Calculated properties

r2SCAN run on Mg5NiAg4 (P4/mmm) finished: interband imaginary permittivity ε″ at 0.5 eV = 60, interband imaginary permittivity ε″ at 0.75 eV = 30, interband imaginary permittivity ε″ at 1 eV = 13, interband imaginary permittivity ε″ at 1.25 eV = 10, interband imaginary permittivity ε″ at 1.5 eV = 11, interband imaginary permittivity ε″ at 2 eV = 16